Q: What does r2SCAN + SOC give for RbKSb2O4 (C2, no. 5)?
A: The hole-band spin splitting is 0.00 meV and the conduction-electron spin splitting is 0.00 meV.

Q: What does r2SCAN + SOC give for In<sub>3</sub>SCl<sub>7</sub> (P3m1)?
A: The hole-band spin splitting is 3 meV and the conduction-electron spin splitting is 0.00 meV.

Q: What does r2SCAN + SOC give for C<sub>18</sub>H<sub>28</sub>N<sub>2</sub>O<sub>2</sub> (P-1)?
A: The hole-band spin splitting is 0.00 meV, the α (VB spin splitting) is 0.00 eV Å, the conduction-electron spin splitting is 0.00 meV and the spin-splitting parameter α of the conduction band is 0.00 eV Å.

Task: estimate the r2SCAN + SOC result for Rb<sub>4</sub>HCl<sub>3</sub> (Cmmm).
Answer: hole-band spin splitting 0.00 meV, α (VB spin splitting) 0.00 eV Å, conduction-electron spin splitting 0.00 meV and spin-splitting parameter α of the conduction band 0.00 eV Å

Task: estimate the r2SCAN + SOC result for LaAuOSe (P4bm).
Answer: hole-band spin splitting 8 meV, α (VB spin splitting) 0.18 eV Å, conduction-electron spin splitting 0.00 meV and spin-splitting parameter α of the conduction band 0.16 eV Å

Task: estimate the r2SCAN + SOC result for KLi<sub>2</sub>AcCl<sub>6</sub> (R3).
Answer: hole-band spin splitting 1 meV, conduction-electron spin splitting 5 meV and spin-splitting parameter α of the conduction band 0.14 eV Å

Task: estimate the r2SCAN + SOC result for CaSeO4 (Cmce).
Answer: hole-band spin splitting 0.00 meV, α (VB spin splitting) 0.00 eV Å, conduction-electron spin splitting 0.00 meV and spin-splitting parameter α of the conduction band 0.00 eV Å

Q: What does r2SCAN + SOC give for LiSr<sub>3</sub>As<sub>2</sub>H (Pnma)?
A: The hole-band spin splitting is 0.00 meV, the α (VB spin splitting) is 0.00 eV Å, the conduction-electron spin splitting is 0.00 meV and the spin-splitting parameter α of the conduction band is 0.00 eV Å.

Task: estimate the r2SCAN + SOC result for C<sub>10</sub>H<sub>8</sub>Br<sub>4</sub>CdN<sub>2</sub> (P2<sub>1</sub>/c).
Answer: hole-band spin splitting 0.00 meV, α (VB spin splitting) 0.00 eV Å, conduction-electron spin splitting 0.00 meV and spin-splitting parameter α of the conduction band 0.00 eV Å

Task: estimate the r2SCAN + SOC result for C<sub>10</sub>H<sub>5</sub>F<sub>5</sub>Fe (P2<sub>1</sub>/m).
Answer: hole-band spin splitting 0.00 meV, α (VB spin splitting) 0.00 eV Å, conduction-electron spin splitting 0.00 meV and spin-splitting parameter α of the conduction band 0.00 eV Å

Q: What does r2SCAN + SOC give for Hf<sub>2</sub>ON<sub>2</sub> (P2<sub>1</sub>/c)?
A: The hole-band spin splitting is 0.00 meV, the α (VB spin splitting) is 0.00 eV Å, the conduction-electron spin splitting is 0.00 meV and the spin-splitting parameter α of the conduction band is 0.00 eV Å.

Task: estimate the r2SCAN + SOC result for C10H14N2O3 (P-1).
Answer: hole-band spin splitting 0.00 meV, α (VB spin splitting) 0.00 eV Å, conduction-electron spin splitting 0.00 meV and spin-splitting parameter α of the conduction band 0.00 eV Å

Task: estimate the r2SCAN + SOC result for barium orthogermanate (P2<sub>1</sub>/m).
Answer: hole-band spin splitting 0.00 meV, α (VB spin splitting) 0.00 eV Å, conduction-electron spin splitting 0.00 meV and spin-splitting parameter α of the conduction band 0.00 eV Å

Task: estimate the r2SCAN + SOC result for TcC4H6S4 (C2/m).
Answer: hole-band spin splitting 0.00 meV, α (VB spin splitting) 0.00 eV Å, conduction-electron spin splitting 0.00 meV and spin-splitting parameter α of the conduction band 0.00 eV Å

Q: What does r2SCAN + SOC give for GaIrSe3 (P21/m)?
A: The hole-band spin splitting is 0.00 meV, the α (VB spin splitting) is 0.00 eV Å, the conduction-electron spin splitting is 0.00 meV and the spin-splitting parameter α of the conduction band is 0.00 eV Å.

Q: What does r2SCAN + SOC give for calcium selenite (P2<sub>1</sub>/m)?
A: The hole-band spin splitting is 0.00 meV, the α (VB spin splitting) is 0.00 eV Å, the conduction-electron spin splitting is 0.00 meV and the spin-splitting parameter α of the conduction band is 0.00 eV Å.

Q: What does r2SCAN + SOC give for C<sub>5</sub>H<sub>6</sub>O<sub>4</sub>S<sub>3</sub> (C2/c)?
A: The hole-band spin splitting is 0.00 meV, the α (VB spin splitting) is 0.00 eV Å, the conduction-electron spin splitting is 0.00 meV and the spin-splitting parameter α of the conduction band is 0.00 eV Å.

Q: What does r2SCAN + SOC give for KSr2LaTe4 (P2/m)?
A: The hole-band spin splitting is 0.00 meV, the α (VB spin splitting) is 0.00 eV Å, the conduction-electron spin splitting is 0.00 meV and the spin-splitting parameter α of the conduction band is 0.00 eV Å.

Q: What does r2SCAN + SOC give for zinc monoantimonide (P2<sub>1</sub>/c)?
A: The hole-band spin splitting is 0.00 meV, the α (VB spin splitting) is 0.00 eV Å, the conduction-electron spin splitting is 0.00 meV and the spin-splitting parameter α of the conduction band is 0.00 eV Å.

Q: What does r2SCAN + SOC give for Cs2KIF8 (I-4m2)?
A: The hole-band spin splitting is 12 meV, the conduction-band spin-orbit splitting Δ<sub>SO</sub> is 0.98 eV and the conduction-electron spin splitting is 17 meV.

Q: What does r2SCAN + SOC give for K<sub>2</sub>SbBr<sub>5</sub> (C2)?
A: The hole-band spin splitting is 3 meV, the α (VB spin splitting) is 0.10 eV Å and the conduction-electron spin splitting is 2 meV.

Q: What does r2SCAN + SOC give for YMg<sub>3</sub>P<sub>3</sub> (P6<sub>3</sub>/mmc)?
A: The hole-band spin splitting is 0.00 meV, the α (VB spin splitting) is 0.00 eV Å, the conduction-electron spin splitting is 0.00 meV and the spin-splitting parameter α of the conduction band is 0.00 eV Å.

Task: estimate the r2SCAN + SOC result for C<sub>7</sub>H<sub>5</sub>ClN<sub>2</sub>O<sub>3</sub> (P2<sub>1</sub>/c).
Answer: hole-band spin splitting 0.00 meV, α (VB spin splitting) 0.00 eV Å, conduction-electron spin splitting 0.00 meV and spin-splitting parameter α of the conduction band 0.00 eV Å

Q: What does r2SCAN + SOC give for BaNbO2N (P4mm)?
A: The hole-band spin splitting is 35 meV and the conduction-electron spin splitting is 0.00 meV.

Q: What does r2SCAN + SOC give for Ba<sub>2</sub>As<sub>6</sub>O<sub>11</sub> (P-1)?
A: The hole-band spin splitting is 0.00 meV, the α (VB spin splitting) is 0.00 eV Å, the conduction-electron spin splitting is 0.00 meV and the spin-splitting parameter α of the conduction band is 0.00 eV Å.

Q: What does r2SCAN + SOC give for TlPb<sub>2</sub>InBr<sub>6</sub> (R3)?
A: The hole-band spin splitting is 0.00 meV, the α (VB spin splitting) is 0.06 eV Å, the conduction-electron spin splitting is 370 meV and the spin-splitting parameter α of the conduction band is 1.8 eV Å.

Q: What does r2SCAN + SOC give for C<sub>4</sub>H<sub>8</sub>F<sub>2</sub>O<sub>6</sub>Pb<sub>2</sub>S<sub>2</sub> (C2/c)?
A: The hole-band spin splitting is 0.00 meV, the α (VB spin splitting) is 0.00 eV Å, the conduction-electron spin splitting is 0.00 meV and the spin-splitting parameter α of the conduction band is 0.00 eV Å.

Task: estimate the r2SCAN + SOC result for Tl<sub>3</sub>AcAs<sub>2</sub>O<sub>6</sub> (P-3m1).
Answer: hole-band spin splitting 0.00 meV, α (VB spin splitting) 0.00 eV Å, conduction-electron spin splitting 0.00 meV and spin-splitting parameter α of the conduction band 0.00 eV Å

Task: estimate the r2SCAN + SOC result for Ag<sub>2</sub>PdBr<sub>4</sub> (Cmce).
Answer: hole-band spin splitting 0.00 meV, α (VB spin splitting) 0.00 eV Å, conduction-electron spin splitting 0.00 meV and spin-splitting parameter α of the conduction band 0.00 eV Å

Task: estimate the r2SCAN + SOC result for ZnN<sub>6</sub>O<sub>14</sub> (Fdd2).
Answer: hole-band spin splitting 1 meV and conduction-electron spin splitting 0.00 meV

Task: estimate the r2SCAN + SOC result for Sr<sub>2</sub>CuGaO<sub>3</sub>S (P4/nmm).
Answer: hole-band spin splitting 0.00 meV, α (VB spin splitting) 0.00 eV Å, conduction-electron spin splitting 0.00 meV and spin-splitting parameter α of the conduction band 0.00 eV Å

Task: estimate the r2SCAN + SOC result for HfHTeBr (R3m).
Answer: hole-band spin splitting 470 meV and conduction-electron spin splitting 83 meV